{"compound": "MoPt2-type CrNi2", "space_group": "Immm", "method": "r2SCAN", "total magnetic moment per atom [μB/atom]": 0.00}
{"compound": "orthorhombic Cr2Ba3SbO9", "space_group": "Ama2, No. 40", "method": "r²SCAN+U", "total magnetic moment per atom [μB/atom]": 0.33}
{"compound": "monoclinic Co3AgCs2F12", "space_group": "C2/m, No. 12", "method": "r²SCAN+U", "total magnetic moment per atom [μB/atom]": 0.22}
{"compound": "tetragonal PtTiSc2N", "space_group": "P4/mmm, No. 123", "method": "r2SCAN", "total magnetic moment per atom [μB/atom]": 0.00}
{"compound": "rhombohedral CuCo3", "space_group": "R-3m, No. 166", "method": "r2SCAN", "total magnetic moment per atom [μB/atom]": 1.35}
{"compound": "orthorhombic Zn6CuTi2", "space_group": "Cmmm, No. 65", "method": "r2SCAN", "total magnetic moment per atom [μB/atom]": 0.00}
{"compound": "triclinic Rh2NiF12", "space_group": "P-1, No. 2", "method": "r²SCAN+U+rVV10", "total magnetic moment per atom [μB/atom]": 0.00}
{"compound": "cubic RuCaSr2O6", "space_group": "Fm-3m, No. 225", "method": "r2SCAN", "total magnetic moment per atom [μB/atom]": 0.20}
{"compound": "trigonal TcNaCsCl6", "space_group": "P-31c, No. 163", "method": "r²SCAN+rVV10", "total magnetic moment per atom [μB/atom]": 0.00}
{"compound": "orthorhombic NpCa2SrN4", "space_group": "Imma, No. 74", "method": "r2SCAN", "total magnetic moment per atom [μB/atom]": 0.00}
{"compound": "trigonal Cu2NaK3F9", "space_group": "P-3m1, No. 164", "method": "r2SCAN", "total magnetic moment per atom [μB/atom]": 0.00}
{"compound": "tetragonal CuSr2O2I2", "space_group": "I4/mmm, No. 139", "method": "r²SCAN+U+rVV10", "total magnetic moment per atom [μB/atom]": 0.00}